Simulation summary

With DFT (PBEsol), we obtain for arsenic on the nickel site (AsNi) (site 2 of 2) in alpha-nickel molybdate in C2/m (1/4 substitution) a computed maximum bandgap in the neighbourhood of the Fermi energy of 0.696 eV and a computed energy gap between occupied and unoccupied states of 0.000 eV. When undoped NiMoO4 (C2/m) is measured, the optical gap is 2.81 eV (powder, UV-Vis diffuse reflectance).